DFT results

We ran r2SCAN on Rb2ScSbTe4 [P2/m] and found that its average distance between Rb and its 6 nearest neighbours is 3.654 Å.